DFT results

cubic perovskite BaSiO3 (Pm-3m) by r2SCANh -> computed E_g 3.28 eV
Hg2Be2SSe3 (P3m1, trigonal), fixed Cd2Be2SSe3 cell by HSE06 -> computed E_g 1.01 eV
In3AlBi4 (R3m, rhombohedral) by HISS -> computed E_g 0.00 eV
LaGaZn (C2/m, monoclinic), fixed LaGaAl cell by r2SCAN -> computed E_g 0.00 eV